First-principles data

monoclinic bismuth cobalt fluoride (BiCoF5) [C2/c] was studied in r2SCAN+U, where its zz component of the Bi electric-field-gradient tensor in its principal axis system equals -16.9 ×10²¹ V/m², its asymmetry parameter of the electric field gradient at Bi equals 0.31, its modulus of the bismuth nuclear quadrupole coupling e²Qq/h equals 173 MHz, its position of the highest-frequency peak in the bismuth NQR spectrum equals 28.6 MHz, its zz component of the Co electric-field-gradient tensor in its principal axis system equals -9.67 ×10²¹ V/m² and its asymmetry parameter of the electric field gradient at Co equals 0.41.

Within r2SCAN, trigonal intermetallic Sc3PdPt2 [P-3m1] is found to have a zz component of the Pd electric-field-gradient tensor in its principal axis system of 0.31 ×10²¹ V/m², an asymmetry parameter of the electric field gradient at Pd of 0.00, a modulus of the palladium nuclear quadrupole coupling e²Qq/h of 5.02 MHz and a position of the highest-frequency peak in the palladium NQR spectrum of 1.51 MHz.

tetragonal zirconium palladium silicide (Zr4PdSi) [P4/mcc] was studied in r2SCAN, where its zz component of the Zr electric-field-gradient tensor in its principal axis system equals 4.58 ×10²¹ V/m², its asymmetry parameter of the electric field gradient at Zr equals 0.67, its modulus of the zirconium nuclear quadrupole coupling e²Qq/h equals 19.5 MHz, its position of the highest-frequency peak in the zirconium NQR spectrum equals 5.45 MHz, its zz component of the Pd electric-field-gradient tensor in its principal axis system equals -6.82 ×10²¹ V/m² and its asymmetry parameter of the electric field gradient at Pd equals 0.00.

orthorhombic intermetallic La2ScZn [Imm2] was studied in r2SCAN, where its zz component of the Sc electric-field-gradient tensor in its principal axis system equals 2.86 ×10²¹ V/m², its asymmetry parameter of the electric field gradient at Sc equals 0.26, its modulus of the scandium nuclear quadrupole coupling e²Qq/h equals 15.2 MHz, its position of the highest-frequency peak in the scandium NQR spectrum equals 3.24 MHz, its zz component of the Zn electric-field-gradient tensor in its principal axis system equals -1.02 ×10²¹ V/m² and its asymmetry parameter of the electric field gradient at Zn equals 0.17.

rhombohedral RhRbSeS [R3m] was studied in r2SCAN, where its zz component of the Se electric-field-gradient tensor in its principal axis system equals -8.64 ×10²¹ V/m², its asymmetry parameter of the electric field gradient at Se equals 0.00, its zz component of the S electric-field-gradient tensor in its principal axis system equals -5.11 ×10²¹ V/m², its asymmetry parameter of the electric field gradient at S equals 0.00, its modulus of the sulfur nuclear quadrupole coupling e²Qq/h equals 8.58 MHz and its position of the highest-frequency peak in the sulfur NQR spectrum equals 4.29 MHz.

Within r2SCAN+U, monoclinic sodium silver chromium chloride (NaAgCrCl6) [C2] is found to have a zz component of the Cr electric-field-gradient tensor in its principal axis system of 2.03 ×10²¹ V/m², an asymmetry parameter of the electric field gradient at Cr of 0.00, a modulus of the chromium nuclear quadrupole coupling e²Qq/h of 7.36 MHz and a position of the highest-frequency peak in the chromium NQR spectrum of 3.68 MHz.

Within r2SCAN, Sr2Mn3As2O2 [I4/mmm] is found to have a zz component of the Sr electric-field-gradient tensor in its principal axis system of -0.27 ×10²¹ V/m², an asymmetry parameter of the electric field gradient at Sr of 0.81, a modulus of the strontium nuclear quadrupole coupling e²Qq/h of 1.98 MHz, a position of the highest-frequency peak in the strontium NQR spectrum of 0.312 MHz, a zz component of the As electric-field-gradient tensor in its principal axis system of -0.39 ×10²¹ V/m² and an asymmetry parameter of the electric field gradient at As of 0.16.

monoclinic ytterbium tin niobium oxide (Yb2SnNbO6) [C2/m] was studied in r2SCAN, where its zz component of the Sn electric-field-gradient tensor in its principal axis system equals 15.5 ×10²¹ V/m², its asymmetry parameter of the electric field gradient at Sn equals 0.48, its zz component of the Nb electric-field-gradient tensor in its principal axis system equals -6.88 ×10²¹ V/m², its asymmetry parameter of the electric field gradient at Nb equals 0.69, its modulus of the niobium nuclear quadrupole coupling e²Qq/h equals 53.2 MHz and its position of the highest-frequency peak in the niobium NQR spectrum equals 8.52 MHz.

Within r2SCAN, Ca2PdZn [P21/m] is found to have a zz component of the Pd electric-field-gradient tensor in its principal axis system of -3.81 ×10²¹ V/m², an asymmetry parameter of the electric field gradient at Pd of 0.94, a modulus of the palladium nuclear quadrupole coupling e²Qq/h of 60.8 MHz, a position of the highest-frequency peak in the palladium NQR spectrum of 16.3 MHz, a zz component of the Zn electric-field-gradient tensor in its principal axis system of 5.65 ×10²¹ V/m² and an asymmetry parameter of the electric field gradient at Zn of 0.59.

Within r2SCAN+rVV10, tetragonal cesium rubidium strontium arsenide (CsRbSr2As2) [P4mm] is found to have a zz component of the Cs electric-field-gradient tensor in its principal axis system of -2.76 ×10²¹ V/m², an asymmetry parameter of the electric field gradient at Cs of 0.00, a modulus of the cesium nuclear quadrupole coupling e²Qq/h of 0.229 MHz, a position of the highest-frequency peak in the cesium NQR spectrum of 0.049 MHz, a zz component of the Rb electric-field-gradient tensor in its principal axis system of -2.56 ×10²¹ V/m² and an asymmetry parameter of the electric field gradient at Rb of 0.00.

Cs2RbYBr6 [P21/c] was studied in r2SCAN+rVV10, where its zz component of the Cs electric-field-gradient tensor in its principal axis system equals -2.87 ×10²¹ V/m², its asymmetry parameter of the electric field gradient at Cs equals 0.42, its modulus of the cesium nuclear quadrupole coupling e²Qq/h equals 0.238 MHz, its position of the highest-frequency peak in the cesium NQR spectrum equals 0.050 MHz, its zz component of the Rb electric-field-gradient tensor in its principal axis system equals 1.34 ×10²¹ V/m² and its asymmetry parameter of the electric field gradient at Rb equals 0.52.

Within r2SCAN, tetragonal magnesium rhodium aluminum silicide (Mg2Rh4AlSi) [P4/mmm] is found to have a zz component of the Rh electric-field-gradient tensor in its principal axis system of -0.65 ×10²¹ V/m², an asymmetry parameter of the electric field gradient at Rh of 0.97, a zz component of the Al electric-field-gradient tensor in its principal axis system of -0.05 ×10²¹ V/m², an asymmetry parameter of the electric field gradient at Al of 0.00, a modulus of the aluminum nuclear quadrupole coupling e²Qq/h of 0.189 MHz and a position of the highest-frequency peak in the aluminum NQR spectrum of 0.057 MHz.

CeFeSi-type TiGdGe was studied in r2SCAN, where its zz component of the Gd electric-field-gradient tensor in its principal axis system equals -5.10 ×10²¹ V/m², its asymmetry parameter of the electric field gradient at Gd equals 0.00, its modulus of the gadolinium nuclear quadrupole coupling e²Qq/h equals 157 MHz, its position of the highest-frequency peak in the gadolinium NQR spectrum equals 78.4 MHz, its zz component of the Ti electric-field-gradient tensor in its principal axis system equals -0.62 ×10²¹ V/m² and its asymmetry parameter of the electric field gradient at Ti equals 0.12.

delta-LaB3O6 was studied in r2SCAN, where its zz component of the La electric-field-gradient tensor in its principal axis system equals 14.1 ×10²¹ V/m², its asymmetry parameter of the electric field gradient at La equals 0.73, its modulus of the lanthanum nuclear quadrupole coupling e²Qq/h equals 70.3 MHz and its position of the highest-frequency peak in the lanthanum NQR spectrum equals 14.2 MHz.

Within r2SCAN+rVV10, monoclinic barium yttrium silver selenide (BaYAgSe3) [P21/m] is found to have a zz component of the Y electric-field-gradient tensor in its principal axis system of -2.25 ×10²¹ V/m² and an asymmetry parameter of the electric field gradient at Y of 0.99.

tetragonal intermetallic ScPtCuAu [I-4m2] was studied in r2SCAN, where its zz component of the Sc electric-field-gradient tensor in its principal axis system equals -1.52 ×10²¹ V/m², its asymmetry parameter of the electric field gradient at Sc equals 0.00, its modulus of the scandium nuclear quadrupole coupling e²Qq/h equals 8.07 MHz, its position of the highest-frequency peak in the scandium NQR spectrum equals 1.73 MHz, its zz component of the Cu electric-field-gradient tensor in its principal axis system equals -4.08 ×10²¹ V/m² and its asymmetry parameter of the electric field gradient at Cu equals 0.00.